{"formula": "SrTiIrGa", "sg": "F-43m", "xc": "r2SCAN", "energy of formation [eV/atom]": -0.18}